compound & symmetry & case & functional & remark & result \\
\hline
cubic RuTe$_{2}$ & - & neutral $\mathrm{Ru_{Te}}$ defect, calculated in a cell of 24 atoms & r²SCAN & - & mean radial shift ⟨Δr⟩ of the defect's first neighbours (negative if inward) -0.146 Å; largest atomic shift in the host crystal 0.150 Å \\
monoclinic InSn(010) surface & No. 12 & d$_{slab}$ = 5.7 Å & GGA-PBE & - & work function 4.06 eV \\
rock-salt RbBr(110) surface & No. 225 & d$_{slab}$ = 12.1 Å & GGA-PBEsol & - & E$_{vac}$ − E$_{CBM}$ 1.70 eV \\
rhombohedral GaBNSb & No. 160 & neutral $\mathrm{B_{Ga}}$ defect, calculated in a cell of 28 atoms & rev-vdW-DF2 & - & density of electronic states g(E) within roughly 0.4 eV on either side of the Fermi level 0.200 states/eV per atom \\
hexagonal VNbC$_{2}$(11$\bar{2}$0) surface & No. 187 & d$_{slab}$ = 8.8 Å & GGA-PBEsol & - & density of electronic states g(E) within roughly 0.2 eV on either side of the Fermi level 0.648 states/eV per atom \\
Ga6As3PN2 & P1 & - & r2SCAN+rVV10 & - & CBM effective mass 0.11 m0 \\
tetragonal NaAgCl$_{2}$ & No. 123 & - & r²SCAN & - & directionally averaged hole effective mass (harmonic mean) 0.685 m0 \\
ZrNiSi2 & Pmn21 & (100) surface, 3.8 Å film & GGA-PBE & - & work function 4.34 eV \\
NiCuO4 & Imma & - & GGA-PBEsol & - & a 5.510 Å; lattice parameter b 5.716 Å; lattice parameter c 8.084 Å \\
GeBiSbTe₄ & R3m & ultrathin sheet, 2L & rev-vdW-DF2 & doubtful & ionisation energy 4.93 eV \\
monoclinic YLuTa$_{2}$O$_{8}$ & No. 3 & - & r²SCAN & - & CBM effective mass 2.11 m0 \\
orthorhombic Ge$_{2}$N$_{2}$O(110) surface & No. 44 & d$_{slab}$ = 8.8 Å & GGA-PBE & - & γ$_{surf}$ 1.50 J m-2 \\